Calculated properties

SrMgLaIn [No. 216] was studied in r²SCAN, where its mean density of states in a window of roughly ±0.2 eV centred on EF equals 0.626 states/eV per atom and its mean magnitude of the group velocity on the Fermi surface equals 3.565 10⁵ m/s.